DFT results

When silicon diffusion by exchange with a vacancy in cubic scandium trialuminide (Pm-3m) (on Al's site, paired with a vacancy of Al, rich limits set by the pure elements or spontaneous vacancies, ignoring other compounds) is calculated with DFT-r2SCAN (remark: this method missed its lab check; diffusion in real samples may be far faster), the Al-rich activation energy for diffusion via equilibrium vacancies is 2.49 eV and the Sc-rich activation energy for diffusion via equilibrium vacancies is 1.84 eV.
When migration of the aluminum vacancy in cubic nickel monoaluminide (Pm-3m) (self-diffusion, rich limits set by the pure elements or spontaneous vacancies, ignoring other compounds) is calculated with PBEsol on r2SCAN geometries (remark: the same calculation in r2SCAN missed its lab check; an upper bound; diffusion in real samples may be far faster), the Ni-rich activation energy for diffusion via equilibrium vacancies is 2.83 eV and the Al-rich activation energy for diffusion via equilibrium vacancies is 3.95 eV.